Simulation summary

(0001) twin plane in WC-type WC; r2SCAN (remark: not checked against measurements); work of separation relative to the crystal's relaxed free surfaces 9.21 J m⁻²; W_sep (perfect crystal, cleaved on the boundary planes) 9.97 J m⁻²
(20-23)[1-210] STGB in hcp Hf; r2SCAN (remark: not checked against measurements); work of separation relative to the crystal's relaxed free surfaces 3.27 J m⁻²; W_sep (perfect crystal, cleaved on the boundary planes) 4.07 J m⁻²
Σ3 (110) twist grain boundary in bcc Fe; r2SCAN (remark: not checked against measurements; r2SCAN probably overstates its magnetism); work of separation relative to the crystal's relaxed free surfaces 4.74 J m⁻²
the (31-42) twin boundary in hcp Re; r2SCAN (remark: not checked against measurements; may depend on the cell's size); work of separation relative to the crystal's relaxed free surfaces 5.49 J m⁻²
Σ5 (110)/(7-10)[001] asymmetric tilt grain boundary in bcc Nb; r2SCAN (remark: not checked against measurements; may depend on the cell's size); work of separation relative to the crystal's relaxed free surfaces 3.40 J m⁻²
Σ5 (430)/(100)[001] asymmetric tilt grain boundary in bcc W; r2SCAN (remark: not checked against measurements); work of separation relative to the crystal's relaxed free surfaces 5.36 J m⁻²; W_sep (perfect crystal, cleaved on the boundary planes) 8.19 J m⁻²
(31-43) twin boundary of WC-structured MoP; r2SCAN (remark: not checked against measurements); work of separation relative to the crystal's relaxed free surfaces 2.71 J m⁻²; W_sep (perfect crystal, cleaved on the boundary planes) 4.51 J m⁻²
the Σ29 (520)[001] symmetric tilt grain boundary in rock-salt TiN; r2SCAN (remark: not checked against measurements); work of separation relative to the crystal's relaxed free surfaces 2.27 J m⁻²; W_sep (perfect crystal, cleaved on the boundary planes) 4.26 J m⁻²
(30-34)[1-210] STGB in hcp Os; r2SCAN (remark: not checked against measurements); work of separation relative to the crystal's relaxed free surfaces 5.50 J m⁻²; W_sep (perfect crystal, cleaved on the boundary planes) 7.83 J m⁻²
Σ17 (410)/[001] symmetric tilt GB in B1-TiC; r2SCAN (remark: not checked against measurements); work of separation relative to the crystal's relaxed free surfaces 2.16 J m⁻²; W_sep (perfect crystal, cleaved on the boundary planes) 4.80 J m⁻²
Σ19 [1-10](116) symmetric tilt boundary in face-centred cubic Al; r2SCAN (remark: not checked against measurements; a lower structure may exist); work of separation relative to the crystal's relaxed free surfaces 1.64 J m⁻²
Σ67 (337)[1-10] symmetric tilt grain boundary in rock-salt HfN; r2SCAN (remark: not checked against measurements; may depend on the cell's size); work of separation relative to the crystal's relaxed free surfaces 2.86 J m⁻²